Calculated properties

Q: What does DFT-r2SCAN give for Pd6Sn2As (space group P-62m)?
A: The EPC constant λ is 0.23, the relative contribution of the three lowest phonon branches to λ is 44 %, the superconducting transition temperature is 0.00 K, the superconducting Tc from anisotropic theory is 0.00 K, the γ (with electron-phonon mass enhancement) is 5.1 mJ/(K² mol of formula units) and the total DOS at the Fermi level (both spins) is 0.19 per eV per atom.

Q: What does HSE06 + SOC give for hole-type charge carriers in MgHgTe2 (space group No. 160)?
A: The max. power factor/τ (T = 300 K) is 5.3 ×10¹⁰ W/(m K² s), the max. power factor/τ (T = 600 K) is 15 ×10¹⁰ W/(m K² s) and the max. power factor/τ (T = 900 K) is 26 ×10¹⁰ W/(m K² s).

Task: estimate the r2SCAN+U result for SrFe3(CO3)4 (space group R3) (remark: without LO-TO splitting).
Answer: highest Γ-point phonon frequency 1504 cm^-1

Q: What does r2SCAN+U give for MnHfSb2O8 (space group No. 65) (evaluated at temperature T = 300 K)?
A: The lattice thermal conductivity is 20 W/m-K, the phonon thermal conductivity of the isotopically pure crystal is 20 W/m-K, the polycrystalline lattice thermal conductivity (100 nm grain size) is 11 W/m-K, the phonon thermal diffusivity is 7.7 mm²/s, the volumetric heat capacity at constant volume is 2.59 MJ/(m³ K) and the anharmonic linewidth/frequency (heat-capacity-weighted, %) is 1.1.

Q: What does r2SCAN+U give for MgMo2O2(PO4)2 (space group No. 2) (evaluated at temperature T = 300 K)?
A: The cubic anharmonic force as a percentage of the harmonic force at classical thermal displacements is 13, the four-phonon percentage of the total scattering rate of heat-carrying phonons is 14 and the Wigner coherence term as a percentage of total κL is 6.

Task: estimate the DFT-r2SCAN result for BaSrW2O8 (space group No. 119) (remark: signs depend on the cell's orientation).
Answer: electronic EO coefficient r13^el -0.04 pm/V and electronic EO coefficient r51^el -0.04 pm/V

Q: What does HSE06 + SOC give for hole-type charge carriers in Sr2PtTeO6 (space group No. 12)?
A: The max. power factor/τ (T = 300 K) is 11 ×10¹⁰ W/(m K² s), the max. power factor/τ (T = 600 K) is 19 ×10¹⁰ W/(m K² s) and the max. power factor/τ (T = 900 K) is 22 ×10¹⁰ W/(m K² s).

Task: estimate the DFT-HSE06 result for BiNbO4 (space group No. 52).
Answer: electronic dielectric constant 5.18, refractive index (RI) 2.28, double refraction 0.068, R (below Eg) 0.152 and optical polarizability 11.7 Å³ per formula unit